- TiO₂:Mg,Sb (rutile, 4 Mg_Ti + 8 Sb_Ti in 12 f.u.), lowest-energy config. found, stress = 0, SG P42/mnm: r²SCAN+rVV10 (remark: not checked against measurements) average Sb–ligand bond length 1.989 Å, shortest Sb bond length 1.981 Å, CN_eff(Sb) 6, maximum displacement of antimony atoms from their ideal sites 0.01 Å, average Mg–ligand bond length 2.047 Å, shortest Mg bond length 2.035 Å
- anatase polymorph of TiO₂ with 1 Mg and 2 Sb incorporated substitutionally at Ti sites for every 16 formula units, stress-free C2 structure, lowest-energy arrangement identified: r²SCAN+rVV10 (remark: not checked against measurements) average Sb–ligand bond length 1.964 Å, shortest Sb bond length 1.932 Å, CN_eff(Sb) 6, maximum displacement of antimony atoms from their ideal sites 0.02 Å, average Ti–ligand bond length 1.946 Å, shortest Ti bond length 1.852 Å